DFT results

With r2SCAN with spin-orbit coupling, we obtain for SnGeSe2 (R-3m) a r2SCAN+SOC band gap of 0.11 eV and a topological bandgap Eg from r2SCAN of 0.00 eV. With r2SCAN with spin-orbit coupling, we obtain for NaCl-type HgO a r2SCAN+SOC band gap of 0.00 eV and a topological bandgap Eg from r2SCAN of 0.00 eV. Calculations on TeI (P-3m1) with r2SCAN with spin-orbit coupling yield a r2SCAN+SOC band gap of 0.00 eV. With r2SCAN with spin-orbit coupling, we obtain for Bi2PoSe2 (R-3m) a r2SCAN+SOC band gap of 0.17 eV and a topological bandgap Eg from r2SCAN of 0.00 eV.